Calculated properties

PBE run on InGaAlN3 in Cm, -1.2% uniaxial strain along [100] finished: energy relative to the unstrained cell = 1.368 meV/atom, uniaxial stress, positive in tension = -2.803 GPa
LDA run on Cd₄SSe₃ in Pm3̄m, cubic, (001)-plane biaxial strain: +1% finished: energy relative to the unstrained cell = 1.986 meV/atom, mean in-plane stress, positive in tension = 1.454 GPa
PBE run on zinc blende gallium arsenide in F4̄3m, cubic, (110)-plane biaxial strain: -1% finished: energy relative to the unstrained cell = 2.095 meV/atom, mean in-plane stress, positive in tension = -1.401 GPa
PET-OMAD-S (machine-learned potential) run on Pb₂SeTe in P4/mmm, tetragonal, uniaxially strained by +1.5% along [110] finished: energy relative to the unstrained cell = 2.445 meV/atom, uniaxial stress, positive in tension = 1.631 GPa
PBEsol run on WC-type niobium nitride, under biaxial strain of +2.4% in the (101̄0) plane, other dimensions fixed (remark: doubtful) finished: energy relative to the unstrained cell = 29.99 meV/atom
PET-OMAD-S (machine-learned potential) run on Hf2ZrGeSi2N8 in C2, +2% uniaxial strain along [010] finished: energy relative to the unstrained cell = 2.342 meV/atom, uniaxial stress, positive in tension = 3.234 GPa
GFN1-xTB (tight binding) run on Ge₄Si₃ in R3m, rhombohedral, (0001)-plane biaxial strain: -2.4% finished: energy relative to the unstrained cell = 13.94 meV/atom, mean in-plane stress, positive in tension = -4.127 GPa
PET-OMat-S (machine-learned potential) run on AlIn₃P₄ in P4̄3m, cubic, uniaxially strained by +1% along [110] finished: energy relative to the unstrained cell = 0.673 meV/atom, uniaxial stress, positive in tension = 0.881 GPa
GFN1-xTB (tight binding) run on N₅NbTi₄ in R3̄m, rhombohedral, uniaxially strained by -1.6% along [0001] finished: energy relative to the unstrained cell = 1.883 meV/atom, uniaxial stress, positive in tension = -4.455 GPa
PBEsol run on PbO, sheet, +1.5% uniaxial strain in its plane, at right angles to a shortest lattice vector finished: energy relative to the unstrained cell = -0.063 meV/atom, uniaxial stress, positive in tension = -0.041 N/m
SevenNet-0+D3(BJ) (machine-learned potential) run on As₆GaIn₆P in Imm2, orthorhombic, sheared by +2.4% between the [010] and [001] axes finished: energy relative to the unstrained cell = 1.095 meV/atom, shear stress = 0.538 GPa
PBEsol run on Fe₂MnNi₃ in P2/m, monoclinic, (001)-plane biaxial strain: -2.25% (remark: doubtful) finished: energy relative to the unstrained cell = 15.51 meV/atom